Crystal; Space group; Case; expt.; Method; Computed bandgap energy [eV]
TiIrRh₂; P4/mmm, #123; -; -; WC; 0.00
Ba₂AlSi₃; Imm2, #44; constrained to the Ca₂AlSi₃ lattice; -; HISS; 0.00
InAlPAs; P4̄m2, #115; -; -; DSH; 2.07
GaSe; C2/m; -; GaSe (ε): band gap = 2.0 eV (298 K, direct); HSE06+D3(BJ); 2.10